With optB88-vdW//rev-vdW-DF2, we obtain for the reaction Ru(s) + SiH4(g) → RuSi(s) + 2 H2(g) (remark: not checked against measurements) an electronic reaction energy of -1.15 eV, a reaction free energy with each gas at 1 bar (200 °C) of -1.67 eV, a reaction free energy with each gas at 1 bar (300 °C) of -1.76 eV and a reaction free energy with each gas at 1 bar (400 °C) of -1.87 eV. Calculations on a free-standing (001) film of 2 cation layers cut from monoclinic (P21/c) HfO2 (with 2 H2O taken up on each face per 26 Å² cell) with r2SCAN+rVV10 (remark: not checked against measurements) yield an effective coordination number in cation layer 1 (counted from the surface, mean of both faces) of 6.6. Calculations on HfCp(NMe2)3 adsorbed on bare monoclinic ZrO2(-111) (coverage 0.75 per nm², intact) with RPBE-D3//r2SCAN+rVV10 (remark: not checked against measurements) yield an adsorption energy (negative if bound) of -1.90 eV. Calculations on the gas-phase DEA reaction RuCl₂Br₂ + e⁻ → RuCl₂Br + Br⁻ with CCSD(T)//ωB97X-D3(BJ) (remark: not checked against measurements; some of this molecule's thresholds have a large triples correction) yield a thermochemical threshold energy at 0 K of -1.34 eV.